Within r2SCAN-D4//ωB97X-D3(BJ), the gas-phase ion-pair formation e⁻ + Hf(NMe2)2 → Hf(NMe2)⁺ + NMe2⁻ + e⁻ (remark: not checked against measurements) is found to have a thermochemical reaction threshold ΔE(0 K) of 9.17 eV.
the process e⁻ + Ir(CO)₄ → Ir(CO)₃⁻ + CO (DEA, gas phase) was studied in B2GP-PLYP-D3(BJ)//ωB97X-D3(BJ) (remark: not checked against measurements), where its thermochemical reaction threshold ΔE(0 K) equals -1.35 eV.
gas-phase ion-pair production with cation rearrangement (e⁻ + HSCH₂CH₂SH → HSCH₂CH₂S⁺ + H⁻ + e⁻) (parent molecule: 1,2-ethanedithiol) was studied in r2SCAN-D4//ωB97X-D3(BJ) (remark: not checked against measurements), where its thermochemical reaction threshold ΔE(0 K) equals 9.42 eV.
Within r2SCAN-D4//ωB97X-D3(BJ), the gas-phase ion-pair formation e⁻ + Ge2H4 → GeH2⁺ (as loosely held pieces) + GeH2⁻ + e⁻ (parent molecule: digermene) (remark: not checked against measurements) is found to have a thermochemical reaction threshold ΔE(0 K) of 9.72 eV.
the CrF₄⁺ + F + 2e⁻ channel in electron ionization of gaseous CrF₅ was studied in B2GP-PLYP-D3(BJ)//ωB97X-D3(BJ) (remark: not checked against measurements), where its thermochemical reaction threshold ΔE(0 K) equals 13.11 eV.
the CO⁺ + RuBr₂(CO)₂ + 2e⁻ fragmentation channel of gas-phase RuBr₂(CO)₃ under electron impact was studied in B2GP-PLYP-D3(BJ)//ωB97X-D3(BJ) (remark: not checked against measurements), where its thermochemical reaction threshold ΔE(0 K) equals 15.44 eV.
the gas-phase dissociative electron attachment e⁻ + GaHEt → GaH⁻ + C2H5 was studied in CCSD(T)//ωB97X-D3(BJ) (remark: not checked against measurements), where its thermochemical reaction threshold ΔE(0 K) equals 1.13 eV.
the gas-phase dissociative electron attachment e⁻ + BHF → BF + H⁻ was studied in PBE0-D3(BJ)//ωB97X-D3(BJ) (remark: not checked against measurements), where its thermochemical reaction threshold ΔE(0 K) equals 1.65 eV.